DFT results

[r²SCAN] amorphous Ga-Zn oxide (Ga:Zn = 1:5), O atom (bonded to 4 Zn; to 5 Zn without the defect; 3.42 Å from the defect) at an O vacancy (charge 0; the missing O was bonded to 1 Ga and 2 Zn; nearest metals Ga at 1.6 Å, Zn at 1.6 Å, Zn at 1.7 Å, Zn at 3.2 Å and Ga at 3.3 Å) (remark: not checked against measurements; a learned potential made the glass; with the core hole its sign may differ): initial-state oxygen 1s core-electron binding energy minus its mean value in the film without defects = -0.44 eV, initial-state O 1s core-level binding energy shift relative to the same atom in the defect-free structure = -0.08 eV
[r²SCAN] In2O3 with an amorphous structure, O atom (bonded to 4 In; 2.84 Å from the defect) at interstitial H (charge -1; as H on metal; nearest metals In at 1.8 Å, In at 2.0 Å, In at 3.1 Å, In at 3.4 Å and In at 3.4 Å) (remark: not checked against measurements; a learned potential made the glass; usually not the lowest form at this charge; includes a lasting rearrangement of the glass; without the cell's charged background, about 0.2 eV higher per unit of positive charge; with the core hole its sign may differ): initial-state oxygen 1s core-electron binding energy minus its mean value in the film without defects = 0.35 eV, initial-state O 1s core-level binding energy shift relative to the same atom in the defect-free structure = -0.08 eV
[r²SCAN] amorphous InGaZnO_x (In/Ga/Zn molar ratio 2/2/1), O atom (bonded to 2 In and 1 Ga; 3.53 Å from the defect) at interstitial H (charge -1; as a hydroxyl; nearest metals Zn at 2.5 Å, Ga at 2.5 Å, In at 2.7 Å, Ga at 2.8 Å and Ga at 2.8 Å) (remark: not checked against measurements; a learned potential made the glass; metals trap two of the electrons, and in HSE06 such forms are almost never as stable as charge +1; without the cell's charged background, about 0.2 eV higher per unit of positive charge; with the core hole its sign may differ): initial-state oxygen 1s core-electron binding energy minus its mean value in the film without defects = -0.45 eV, initial-state O 1s core-level binding energy shift relative to the same atom in the defect-free structure = -0.03 eV
[r²SCAN] low-density non-crystalline InGaZnO4 (mass density 5.24 g/cm³), O atom (bonded to 2 In and 1 Zn; 2.83 Å from the defect) at interstitial H (charge -1; as H on metal; nearest metals In at 1.8 Å, Zn at 2.0 Å, Zn at 2.4 Å, Zn at 2.5 Å and In at 3.2 Å) (remark: not checked against measurements; a learned potential made the glass; usually not the lowest form at this charge; without the cell's charged background, about 0.2 eV higher per unit of positive charge; with the core hole its sign may differ): initial-state oxygen 1s core-electron binding energy minus its mean value in the film without defects = -0.88 eV, initial-state O 1s core-level binding energy shift relative to the same atom in the defect-free structure = -0.27 eV
[r²SCAN] amorphous In-Ga-Zn oxide (In:Ga:Zn = 1:1:2), O atom (bonded to 3 In; 3.26 Å from the defect) at an O vacancy (charge 0; the missing O was bonded to 3 In and 1 Zn; nearest metals In at 1.8 Å, Zn at 1.8 Å, In at 2.2 Å, In at 2.9 Å and Zn at 3.7 Å) (remark: not checked against measurements; a learned potential made the glass; with the core hole its sign may differ): initial-state oxygen 1s core-electron binding energy minus its mean value in the film without defects = -0.26 eV, initial-state O 1s core-level binding energy shift relative to the same atom in the defect-free structure = 0.02 eV
[r²SCAN] amorphous InGaZnO_x (In/Ga/Zn molar ratio 1/3/2), O atom (neighbours Ga at 1.83 Å (which has 4 O), Ga at 1.84 Å (4 O)), quenched, defect-free, sample ID 3 (remark: not checked against measurements; a learned potential made the glass): initial-state oxygen 1s core-electron binding energy minus its mean value in the film without defects = -0.43 eV
[r²SCAN] amorphous In-Ga-O with In:Ga = 2:1, O atom (bonded to 2 In and 1 Ga; to 3 In and 1 Ga without the defect; 1.66 Å from the defect) at an O vacancy (charge +2; the missing O was bonded to 2 In and 1 Ga; nearest metals Ga at 1.8 Å, In at 2.5 Å, In at 2.6 Å, In at 2.9 Å and In at 3.4 Å) (remark: not checked against measurements; a learned potential made the glass; includes a lasting rearrangement of the glass; without the cell's charged background, about 0.2 eV higher per unit of positive charge; with the core hole its sign may differ): initial-state oxygen 1s core-electron binding energy minus its mean value in the film without defects = 0.18 eV, initial-state O 1s core-level binding energy shift relative to the same atom in the defect-free structure = 0.32 eV
[r²SCAN] amorphous Ga2O3, O atom (bonded to 3 Ga; 3.55 Å from the defect) (the higher in shift of 2 such) at interstitial H (charge +1; as a hydroxyl; nearest metals Ga at 2.4 Å, Ga at 2.5 Å, Ga at 2.6 Å, Ga at 2.6 Å and Ga at 2.7 Å) (remark: not checked against measurements; a learned potential made the glass; without the cell's charged background, about 0.2 eV higher per unit of positive charge; with the core hole its sign may differ): initial-state oxygen 1s core-electron binding energy minus its mean value in the film without defects = 0.12 eV, initial-state O 1s core-level binding energy shift relative to the same atom in the defect-free structure = 0.02 eV